Calculated properties

The (11-20) surface plane of rhombohedral Ba2PCl in R-3m (slab thickness = 4.6 Å) was studied in DFT-PBEsol, where its EA equals 1.62 eV.